We ran r2SCAN+rVV10 on an unsupported 6-cation-layer Hf0.5Zr0.5O2 (010) slab cleaved from the centrosymmetric orthorhombic Pbcn phase (clean slab, Hf and Zr on alternating planes, indexed to a 4.9 × 5.7 × 5.2 Å bulk cell) (remark: not checked against measurements) and found that its surface stress along the cell's 4.95 Å edge (positive if tensile) is 1.01 N/m, its surface stress perpendicular to the cell's 4.95 Å edge (positive if tensile) is 3.26 N/m and its magnitude of the shear surface stress along the cell's 4.95 Å edge is 4.79 N/m. When a cluster of 2 nickel atoms on an octahedrally coordinated (1T) SnS2 monolayer (putative global minimum, including any reaction with the surface) is calculated with HSE06+D3(BJ)//r2SCAN+rVV10 (remark: the same calculation in r2SCAN+rVV10 missed its lab check; an atom lies within the surface; it reacts with the surface, and a lower structure may well be missing), the binding energy per atom against isolated adatoms (positive if bound) is -0.19 eV and the binding energy per atom against free atoms (positive if bound) is 3.21 eV. When the etch step *HfF5 + *O + HF(g) + H2O(g) → *HfF5-F + *O-H + H2O(g) (HF splitting its H-F bond over HfF5 and O, with H2O as the proton's relay) on F-covered amorphous HfO2 (6.7 F atoms/nm²) (at a site where one Hf atom starts bonded to F at 1.89, F at 2.06, F at 2.09, F at 2.15, F at 2.16, O at 1.96 Å, 1.19 nm² cell) is calculated with r2SCAN+rVV10 (remark: one patch of a glass that a learned potential made; one site of one small amorphous model; the surface is metastable, as it has a lower form), the length of the new Hf-F bond in the product is 1.93 Å and the length of the new O-H bond in the product is 0.97 Å. We ran transition-state theory with Eckart tunneling on CCSD(T)//ωB97X-D3(BJ) on the reaction Al(CH3)2Cl(g) + Si2H6(g) → Al(SiH3)(CH3)2(g) + SiH3Cl(g) (remark: not checked against measurements) and found that its log10 of the rate constant in cm³ molecule⁻¹ s⁻¹ (100 °C, high-pressure limit) is -36.7, its log10 of the rate constant in cm³ molecule⁻¹ s⁻¹ (200 °C, high-pressure limit) is -32.0, its log10 of the rate constant in cm³ molecule⁻¹ s⁻¹ (300 °C, high-pressure limit) is -28.9 and its log10 of the rate constant in cm³ molecule⁻¹ s⁻¹ (400 °C, high-pressure limit) is -26.7. We ran r2SCAN+rVV10 on a surface O atom (bonded to H and Si, and to Ir of the adsorbate; level with the adsorbate-free surface's top heavy atom) beside the adsorbed product of the step O-H* + Ir(EtCp)(cod) → O-Ir(cod)* + EtCpH (cod = 1,5-cyclooctadiene) on OH-terminated α-cristobalite SiO2(101) bearing 4.9 single Si–OH groups per square nanometer (surface coverage 0.61 nm⁻²) (remark: the product may have lower forms) and found that its bond length O-H is 0.96 Å, its bond length O-Si is 1.67 Å and its bond length O-Ir (to the adsorbate) is 2.24 Å. We ran harmonic transition-state theory on RPBE//rev-vdW-DF2 on the reaction CH2NH2* → CHNH2* + H* on Ru/Si-terminated CsCl-type RuSi(110) and found that its log10 of the forward rate constant in s⁻¹ (200 °C) is 4.1, its log10 of the forward rate constant in s⁻¹ (300 °C) is 5.6, its log10 of the forward rate constant in s⁻¹ (400 °C) is 6.6 and its log10 of the backward rate constant in s⁻¹ (300 °C, per site at unit coverages) is 5.4. When gaseous RhI3 (name: rhodium triiodide) is calculated with binary-encounter-Bethe (BEB) theory on Hartree-Fock orbitals with an ωB97M-V threshold (remark: not checked against measurements; Hartree-Fock's electronic state may differ from DFT's; a ground state's spin is unsure), the peak total electron-impact ionization cross section is 19.8 Å² and the electron energy at the peak of the ionization cross section is 59 eV. When the reaction Cl* + Si2H6 → SiH3* + SiH3Cl on 2×1-reconstructed Si(100) with both atoms of each dimer terminated by one Cl apiece (cell footprint 1.18 nm²) is calculated with rev-vdW-DF2//r2SCAN+rVV10 (remark: not checked against measurements; the gaseous product is hardly bound there), the reaction energy (from the separated reactants to the adsorbed products) is -0.13 eV. We ran scalar-relativistic r2SCAN on a pair of neutral Ne and As atoms in vacuum (lowest-energy state found, ratio of the interatomic potential to the unscreened nuclear repulsion) (remark: not checked against measurements) and found that its screening function (1 Å apart) is 0.0108, its screening function (1.1 Å apart) is 0.00738, its screening function (1.2 Å apart) is 0.00515, its screening function (1.3 Å apart) is 0.00369, its screening function (1.4 Å apart) is 0.00272 and its screening function (1.5 Å apart) is 0.00208. When rhodium replacing carbon in zinc-blende SiC (charge state +1) is calculated with r2SCAN + T-matrix (remark: not checked against measurements; the defect's scattering is probably a little low; a weak resonance can come from the cell's size), the resonant phonon-scattering frequency is 3.1 THz. When F on O's site in α-Ga2O3 [R-3c] (in the growth that favours it most, with chemical potentials relative to the elements of -3.82 eV for F and -3.34 eV for O) is calculated with r2SCAN with HSE06 band edges (remark: not checked against measurements), the formation energy with Fermi level at valence band top (charge +1) is -3.18 eV and the formation energy with Fermi level in mid gap is -0.86 eV. When an O atom (bonded to 2 Ga and 1 Zn at 1.86 to 1.97 Å) in amorphous phase of InGaZnO4 (270 K/ps quench) (defect-free, melt-quenched sample 4) is calculated with HSE06 on r2SCAN geometries (remark: such values missed their lab check; a learned potential made the glass), the quadrupole coupling C_Q of ¹⁷O is 4.77 MHz. We ran rev-vdW-DF2 on the reaction CH3C(CH2)CHC(CH3)CH2O* → dmpd* + O* on Ru(0001) (dmpd: 2,4-dimethylpentadienyl) and found that its C-O distance in the transition state (breaking bond) is 1.94 Å, its magnitude of the transition state's imaginary frequency (rigid slab) is 442 cm-1, its net Bader charge on the adsorbate in the transition state is -1.06 e and its zero-point correction to the forward barrier is -0.07 eV. We ran r²SCAN on H trapped at a vacancy of C in ZrC [Fm-3m] (H next to 6 Zr) (remark: rough, from a coarse k-mesh) and found that its relaxation volume is 1.0 Å³. When the gas-phase electron–CHCl2Br collision process yielding the CCl2Br⁺ fragment ion, a neutral H atom and 2 free electrons is calculated with B2GP-PLYP-D3(BJ)//ωB97X-D3(BJ) (remark: this method's mean absolute error is over its lab check's limit), the thermochemical threshold energy at 0 K is 11.77 eV. We ran r²SCAN on interstitial Ni in CuAu-I ordered InGaAs2 [P-4m2] (an ordered alloy, in the lowest form on its migration path) (remark: a rival form or path lies close; not checked against measurements) and found that its relaxation volume (charge 0) is 7.2 Å³.